Simulation summary

Compound & Space group & Case & Theory & Result \\
\hline
Ag3Cu2 & P4/nmm & - & HSE06 & calculated electronic band gap 0.00 eV \\
Nb4Ir5Zn & P4/mmm & - & MACE-MPA-0 (machine-learned potential) & lowest optical phonon frequency at Γ (imaginary shown as negative) 43.59 cm⁻¹ \\
FeNi2 & P-62m & - & PBEsol & density of states within about 0.4 eV of the Fermi energy 1.010 states/eV per atom; spin polarization near the Fermi level -37.84 %; maximum site-projected spin moment 2.652 μB \\
Mg5Pd2Cu & Pbam & Al replacing Mg (13-fold site), 1/20 substitution & PBEsol & substitutional energy -0.44 eV \\